Calculated properties

- Li₂CdSiTe₄ in I4̄2m, uniaxial ε_[001] = -2.25%, ε_⊥ = 0: PET-OMat-S (machine-learned potential) total energy per atom referenced to zero strain 1.905 meV atom⁻¹, uniaxial stress (tension positive) -0.875 GPa
- hexagonal-diamond Ge in P6₃/mmc, under biaxial strain of +1.5% in the (112̄0) plane: PET-OMAD-S (machine-learned potential) total energy per atom referenced to zero strain 4.121 meV atom⁻¹, average in-plane stress (σ_xx + σ_yy)/2 (tensile > 0) 1.915 GPa
- Ti₃Nb₂V₂N₇ in R3m, +2.25% equibiaxial strain in (0001), other strain components zero: PET-MAD-S 1.6 (machine-learned potential) total energy per atom referenced to zero strain 16.67 meV atom⁻¹, average in-plane stress (σ_xx + σ_yy)/2 (tensile > 0) 11.86 GPa
- SrIn₂SnO₆ in R3̄, under biaxial strain of +0.5% in the (0001) plane: PBEsol total energy per atom referenced to zero strain 0.583 meV atom⁻¹, average in-plane stress (σ_xx + σ_yy)/2 (tensile > 0) 1.391 GPa
- Cu₄Al in P2₁3, under biaxial strain of +2% in the (110) plane: r²SCAN total energy per atom referenced to zero strain 6.344 meV atom⁻¹, average in-plane stress (σ_xx + σ_yy)/2 (tensile > 0) 4.258 GPa
- Ce2FeGe4 in Amm2, +2% uniaxial strain along [100], other dimensions held: MACE-MPA-0 (machine-learned potential) total energy per atom referenced to zero strain 3.688 meV atom⁻¹, uniaxial stress (tension positive) 2.873 GPa
- InAlWO₆ in P3̄1c, under biaxial strain of +1.2% in the (112̄0) plane: r²SCAN total energy per atom referenced to zero strain 2.769 meV atom⁻¹, average in-plane stress (σ_xx + σ_yy)/2 (tensile > 0) 3.623 GPa
- ordered Mo₀.₇₅W₀.₂₅O₃ in Cm, +3% equibiaxial strain in (001), other strain components zero: r2SCAN+rVV10 total energy per atom referenced to zero strain 18.01 meV atom⁻¹, average in-plane stress (σ_xx + σ_yy)/2 (tensile > 0) 7.407 GPa
- Ag5F4I in I4/m, +0.75% biaxial strain in the (001) plane: PET-MAD-S 1.6 (machine-learned potential) total energy per atom referenced to zero strain 0.767 meV atom⁻¹, average in-plane stress (σ_xx + σ_yy)/2 (tensile > 0) 0.921 GPa
- willemite-type Zn₂GeO₄, uniaxial ε_[0001] = -3%, ε_⊥ = 0: PET-OMAD-S+D3(BJ) (machine-learned potential) total energy per atom referenced to zero strain 7.783 meV atom⁻¹, uniaxial stress (tension positive) -6.374 GPa
- ordered In₀.₅Ga₀.₅N in R3m, [112̄0]–[11̄00] shear strain: +2.4%: r²SCAN total energy per atom referenced to zero strain 2.056 meV atom⁻¹, shear stress σ_s 2.023 GPa
- tetradymite-type Bi₂Te₂Se in R3̄m, uniaxially strained by +0.75% along [11̄00]: rVV10 total energy per atom referenced to zero strain 0.295 meV atom⁻¹, uniaxial stress (tension positive) 0.370 GPa
- Cu6MoO8 in Pm-3, -3.6% uniaxial strain along [110], other dimensions held: r²SCAN (remark: doubtful) total energy per atom referenced to zero strain 9.313 meV atom⁻¹
- Ga₄NP₂As in Cm, uniaxial ε_[001] = +3%, ε_⊥ = 0: GFN1-xTB (tight binding) total energy per atom referenced to zero strain 6.835 meV atom⁻¹, uniaxial stress (tension positive) 3.505 GPa
- La₃Cu₃Sb₄ in I4̄3d, under biaxial strain of -0.75% in the (110) plane: PET-OMat-S (machine-learned potential) total energy per atom referenced to zero strain 1.224 meV atom⁻¹, average in-plane stress (σ_xx + σ_yy)/2 (tensile > 0) -1.104 GPa
- ordered Mg₀.₈₇₅Zn₀.₁₂₅ in P6̄m2, uniaxially strained by +1% along [11̄00]: SevenNet-0 (machine-learned potential) total energy per atom referenced to zero strain 0.160 meV atom⁻¹, uniaxial stress (tension positive) 0.240 GPa